DFT results

r2SCAN+U run on CsBaCoF6 [Imma] finished: calculated band gap Eg = 2.39 eV
r2SCAN+rVV10 run on C10H13NO3 [P-1] finished: cell volume per atom = 8.6 Å³/atom
HSE run on Ba2N2Te [C2/m] finished: calculated smallest direct band-gap energy Eg,dir = 1.48 eV, calculated Eg (with SOC) = 1.25 eV
r²SCAN run on Ti2TaIn [P4/mmm] finished: bulk modulus B = 119 GPa